First-principles data

At the r²SCAN level, the Zr-Mn-Sn compound Zr6MnSn2 (P-62m) shows a mean atomic volume of 22.1 Å³ per atom. At the r²SCAN level, Y3MgN (yttrium magnesium nitride) (Pmmm) shows a L* of 78, an a* (CIELAB colour) of -3, a colour coordinate b* of 8 and a C* of 9. At the r²SCAN level, the Hf-Pt-Zn compound HfPt2Zn2 (Fddd) shows a L* of 78, an a* (CIELAB colour) of 0.00, a colour coordinate b* of 3 and a C* of 3. According to r²SCAN+rVV10, Y5BTe4 (I4) has a hyperbolic bandwidth of 0.00 eV and an average interband ε₂ between 800 and 2500 nm of 3.6.